Compound  Symmetry  Method  Calculated band gap [eV]
CsBiF4  P4/mmm, tetragonal  SCAN  3.86
TiNiP  P-6m2, hexagonal  PBEsol+DMFT  0.00